Within HSEsol, CuCd26Se26I (space group #216) is found to have an average volume per atom of 28 Å^3/atom.